| crystal | space group | case | method | remark | result |
|---|---|---|---|---|---|
| Cu | No. 225 | Cl(Cu) defect, 108-atom host supercell | r2SCAN meta-GGA | not checked against measurements | site preference energy (by which it's more stable than interstitial Cl, with any replaced atom going to the bulk) 2.42 eV |
| Al2Cu | No. 140 | O(i) defect, structure: θ phase, supercell size: 96 sites | r2SCAN meta-GGA | not checked against measurements | site preference energy (by which it's more stable than O off-centre on a vacant Al site, in the Al-rich limit) 1.06 eV; site preference energy (by which it's more stable than O off-centre on a vacant Cu site, in the Al-rich limit) 0.55 eV |
| Al | No. 225 | N(i) defect, 108-atom host supercell | r2SCAN meta-GGA | not checked against measurements | site preference energy (by which it's more stable than N off-centre on a vacant Al site, with any replaced atom going to the bulk) 0.78 eV |